the lithium–ruthenium neutral-atom pair in isolation (zero of energy at infinitely separated atoms, lowest electronic state obtained) was studied in scalar-relativistic MP2 (remark: not checked against measurements), where its interatomic potential at 0.8 Å equals 60.80 eV, its interatomic potential at 0.9 Å equals 36.93 eV, its interatomic potential at 1 Å equals 22.25 eV, its interatomic potential at 1.1 Å equals 13.39 eV, its interatomic potential at 1.2 Å equals 8.317 eV and its interatomic potential at 1.3 Å equals 5.372 eV.
the tellurium–bismuth neutral-atom pair in isolation (zero of energy at infinitely separated atoms, lowest electronic state obtained) was studied in scalar-relativistic r2SCAN (remark: not checked against measurements; lacks spin-orbit coupling, which matters here), where its interatomic potential at 2 Å equals 4.067 eV, its interatomic potential at 2.2 Å equals -0.261 eV and its interatomic potential at 2.4 Å equals -2.036 eV.
Within scalar-relativistic PBE0, the chlorine–chromium neutral-atom pair in isolation (zero of energy at infinitely separated atoms, lowest electronic state obtained) (remark: not checked against measurements) is found to have an interatomic potential at 1.1 Å of 44.06 eV, an interatomic potential at 1.2 Å of 28.61 eV, an interatomic potential at 1.3 Å of 17.97 eV, an interatomic potential at 1.4 Å of 10.58 eV, an interatomic potential at 1.5 Å of 5.404 eV and an interatomic potential at 1.6 Å of 1.860 eV.
Within scalar-relativistic Hartree-Fock, the molybdenum–xenon neutral-atom pair in isolation (zero of energy at infinitely separated atoms, lowest electronic state obtained) (remark: not checked against measurements) is found to have an interatomic potential at 0.8 Å of 662.8 eV, an interatomic potential at 0.9 Å of 428.6 eV, an interatomic potential at 1 Å of 286.7 eV, an interatomic potential at 1.1 Å of 195.2 eV, an interatomic potential at 1.2 Å of 134.7 eV and an interatomic potential at 1.3 Å of 93.87 eV.
Within scalar-relativistic LDA, the lithium–gold neutral-atom pair in isolation (zero of energy at infinitely separated atoms, lowest electronic state obtained) (remark: not checked against measurements) is found to have an interatomic potential at 1.5 Å of 0.586 eV, an interatomic potential at 1.6 Å of -0.926 eV and an interatomic potential at 1.8 Å of -2.639 eV.
Within scalar-relativistic PBE0, the zinc–lutetium neutral-atom pair in isolation (zero of energy at infinitely separated atoms, lowest electronic state obtained) (remark: not checked against measurements) is found to have an interatomic potential at 0.8 Å of 419.1 eV, an interatomic potential at 0.9 Å of 249.8 eV, an interatomic potential at 1 Å of 154.8 eV, an interatomic potential at 1.1 Å of 98.16 eV, an interatomic potential at 1.2 Å of 63.03 eV and an interatomic potential at 1.3 Å of 41.12 eV.
Within scalar-relativistic Hartree-Fock, the neon–rubidium neutral-atom pair in isolation (zero of energy at infinitely separated atoms, lowest electronic state obtained) (remark: not checked against measurements) is found to have an interatomic potential at 1.8 Å of 4.207 eV, an interatomic potential at 2 Å of 2.011 eV, an interatomic potential at 2.2 Å of 0.977 eV, an interatomic potential at 2.4 Å of 0.498 eV, an interatomic potential at 2.6 Å of 0.278 eV and an interatomic potential at 2.8 Å of 0.174 eV.
the phosphorus–niobium neutral-atom pair in isolation (zero of energy at infinitely separated atoms, lowest electronic state obtained) was studied in scalar-relativistic ωB97M-V (remark: not checked against measurements), where its interatomic potential at 0.2 Å equals 11193.4 eV, its interatomic potential at 0.25 Å equals 6854.0 eV, its interatomic potential at 0.3 Å equals 4478.8 eV, its interatomic potential at 0.35 Å equals 3101.4 eV, its interatomic potential at 0.4 Å equals 2237.3 eV and its interatomic potential at 0.45 Å equals 1613.8 eV.
the carbon–platinum neutral-atom pair in isolation (zero of energy at infinitely separated atoms, lowest electronic state obtained) was studied in scalar-relativistic PBE0 (remark: not checked against measurements), where its interatomic potential at 0.5 Å equals 723.1 eV, its interatomic potential at 0.6 Å equals 403.7 eV and its interatomic potential at 0.7 Å equals 226.5 eV.
Within scalar-relativistic MP2, the neon–selenium neutral-atom pair in isolation (zero of energy at infinitely separated atoms, lowest electronic state obtained) (remark: not checked against measurements) is found to have an interatomic potential at 0.15 Å of 11265.1 eV, an interatomic potential at 0.2 Å of 6529.7 eV, an interatomic potential at 0.25 Å of 4169.5 eV, an interatomic potential at 0.3 Å of 2738.9 eV, an interatomic potential at 0.35 Å of 1859.2 eV and an interatomic potential at 0.4 Å of 1301.9 eV.
the copper–germanium neutral-atom pair in isolation (zero of energy at infinitely separated atoms, lowest electronic state obtained) was studied in scalar-relativistic Hartree-Fock (remark: not checked against measurements), where its interatomic potential at 1.2 Å equals 36.53 eV, its interatomic potential at 1.3 Å equals 22.85 eV, its interatomic potential at 1.4 Å equals 14.39 eV, its interatomic potential at 1.5 Å equals 9.033 eV, its interatomic potential at 1.6 Å equals 5.577 eV and its interatomic potential at 1.8 Å equals 1.857 eV.
Within scalar-relativistic ωB97M-V, an isolated pair of neutral F and La atoms (lowest electronic state found, relative to the separate atoms) (remark: not checked against measurements) is found to have an interatomic potential at 0.6 Å of 548.2 eV, an interatomic potential at 0.7 Å of 334.8 eV, an interatomic potential at 0.8 Å of 199.4 eV, an interatomic potential at 0.9 Å of 116.1 eV, an interatomic potential at 1 Å of 66.72 eV and an interatomic potential at 1.1 Å of 37.70 eV.
an isolated neutral Re–Re atom pair (zero of energy at infinitely separated atoms, lowest electronic state obtained) was studied in scalar-relativistic MP2 (remark: not checked against measurements; lacks spin-orbit coupling, which matters here), where its interatomic potential at 1.3 Å equals 57.11 eV and its interatomic potential at 1.4 Å equals 31.45 eV.
Within scalar-relativistic LDA, the antimony–xenon neutral-atom pair in isolation (zero of energy at infinitely separated atoms, lowest electronic state obtained) (remark: not checked against measurements) is found to have an interatomic potential at 3.75 Å of -0.066 eV and an interatomic potential at 4 Å of -0.069 eV.
Within scalar-relativistic CCSD(T), the beryllium–technetium neutral-atom pair in isolation (zero of energy at infinitely separated atoms, lowest electronic state obtained) (remark: not checked against measurements) is found to have an interatomic potential at 1.4 Å of 4.481 eV, an interatomic potential at 1.5 Å of 2.526 eV, an interatomic potential at 1.6 Å of 1.235 eV and an interatomic potential at 1.8 Å of 0.000 eV.
Within scalar-relativistic ωB97M-V, the zirconium–indium neutral-atom pair in isolation (zero of energy at infinitely separated atoms, lowest electronic state obtained) (remark: not checked against measurements) is found to have an interatomic potential at 2.2 Å of 1.299 eV, an interatomic potential at 2.4 Å of -0.210 eV and an interatomic potential at 2.6 Å of -0.890 eV.
Within scalar-relativistic Hartree-Fock, the helium–zirconium neutral-atom pair in isolation (zero of energy at infinitely separated atoms, lowest electronic state obtained) (remark: not checked against measurements) is found to have an interatomic potential at 0.3 Å of 728.2 eV, an interatomic potential at 0.35 Å of 526.2 eV, an interatomic potential at 0.4 Å of 386.3 eV, an interatomic potential at 0.45 Å of 286.3 eV, an interatomic potential at 0.5 Å of 214.3 eV and an interatomic potential at 0.6 Å of 124.9 eV.
an isolated pair of neutral Li and Nb atoms (lowest electronic state found, relative to the separate atoms) was studied in scalar-relativistic CCSD(T) (remark: not checked against measurements), where its interatomic potential at 0.35 Å equals 780.8 eV, its interatomic potential at 0.4 Å equals 559.5 eV, its interatomic potential at 0.45 Å equals 406.4 eV, its interatomic potential at 0.5 Å equals 300.3 eV, its interatomic potential at 0.6 Å equals 172.8 eV and its interatomic potential at 0.7 Å equals 105.8 eV.
Within scalar-relativistic LDA, the fluorine–xenon neutral-atom pair in isolation (zero of energy at infinitely separated atoms, lowest electronic state obtained) (remark: not checked against measurements) is found to have an interatomic potential at 0.5 Å of 943.5 eV, an interatomic potential at 0.6 Å of 540.4 eV, an interatomic potential at 0.7 Å of 330.8 eV, an interatomic potential at 0.8 Å of 207.5 eV, an interatomic potential at 0.9 Å of 127.8 eV and an interatomic potential at 1 Å of 77.27 eV.
the boron–phosphorus neutral-atom pair in isolation (zero of energy at infinitely separated atoms, lowest electronic state obtained) was studied in scalar-relativistic PBE0 (remark: not checked against measurements), where its interatomic potential at 0.07 Å equals 9751.8 eV, its interatomic potential at 0.1 Å equals 5796.9 eV, its interatomic potential at 0.125 Å equals 4077.3 eV, its interatomic potential at 0.15 Å equals 3017.5 eV, its interatomic potential at 0.2 Å equals 1837.6 eV and its interatomic potential at 0.25 Å equals 1217.5 eV.
the krypton–lanthanum neutral-atom pair in isolation (zero of energy at infinitely separated atoms, lowest electronic state obtained) was studied in scalar-relativistic CCSD(T) (remark: not checked against measurements; less sure, as one determinant describes the pair poorly), where its interatomic potential at 2.2 Å equals 4.421 eV.
an isolated pair of neutral Al and Fe atoms (lowest electronic state found, relative to the separate atoms) was studied in scalar-relativistic ωB97M-V (remark: not checked against measurements), where its interatomic potential at 1.6 Å equals 3.776 eV, its interatomic potential at 1.8 Å equals 1.197 eV, its interatomic potential at 2 Å equals -0.436 eV and its interatomic potential at 2.2 Å equals -1.068 eV.
Within scalar-relativistic ωB97M-V, the technetium–gold neutral-atom pair in isolation (zero of energy at infinitely separated atoms, lowest electronic state obtained) (remark: not checked against measurements) is found to have an interatomic potential at 0.4 Å of 7727.6 eV, an interatomic potential at 0.45 Å of 5375.9 eV, an interatomic potential at 0.5 Å of 3825.2 eV, an interatomic potential at 0.6 Å of 2090.2 eV, an interatomic potential at 0.7 Å of 1210.8 eV and an interatomic potential at 0.8 Å of 712.1 eV.
Within scalar-relativistic LDA, the nitrogen–lutetium neutral-atom pair in isolation (zero of energy at infinitely separated atoms, lowest electronic state obtained) (remark: not checked against measurements) is found to have an interatomic potential at 0.2 Å of 7929.1 eV, an interatomic potential at 0.25 Å of 4815.3 eV, an interatomic potential at 0.3 Å of 3126.9 eV, an interatomic potential at 0.35 Å of 2099.1 eV, an interatomic potential at 0.4 Å of 1443.1 eV and an interatomic potential at 0.45 Å of 1018.4 eV.